compound & space group & system & functional & ΔEf [eV/atom] & measured \\
\hline
ZnRhMn & I4mm, no. 107 & - & r²SCAN & -0.40 & - \\
Hg7MnO2 & C2/m, no. 12 & - & r²SCAN & -0.56 & - \\
LiSrAgTe2 & P3m1 & - & r²SCAN+rVV10 & -1.19 & - \\
FeI3 & R-3c, no. 167 & - & r²SCAN+U & -0.17 & - \\
HfOs2Ge & Fm-3m, no. 225 & - & r²SCAN & -0.31 & - \\
POCl2F & P2_1/c, no. 14 & - & r²SCAN+D4 & -1.72 & - \\
Cu3LiI4 & P-43m, no. 215 & - & r²SCAN+rVV10 & -0.45 & - \\
GaNi3Nb2 & P6_3/mmc, no. 194 & - & r²SCAN & -0.33 & - \\
stannite-type InZn2CuS4 & - & - & r²SCAN+rVV10 & -0.80 & - \\
elpasolite FeKRb2F6 & - & - & r²SCAN+U & -2.95 & - \\
FeKAs2 & P2_1/m, no. 11 & - & r²SCAN & -0.37 & - \\
LiMgN & P42/mmc & - & r²SCAN & -0.77 & - \\
MoLiN2F4 & I-4, no. 82 & - & r²SCAN & -2.03 & - \\
IrCdLa2O6 & P2_1/c, no. 14 & - & GGA-PBE & -2.13 & - \\
OsZrSi & P-62m, no. 189 & spin polarisation off & r²SCAN & -0.90 & - \\
NaCl-type BaS & - & - & HSEsol & -2.34 & formation enthalpy = -443.5 kJ/mol (NaCl type, 298 K) \\